| Formula | Space group | Method | Modulus of elasticity in shear [GPa] | Young's modulus E [GPa] |
|---|---|---|---|---|
| MnBiPbO4 | P-421c | r2SCAN+U | 16 | 44 |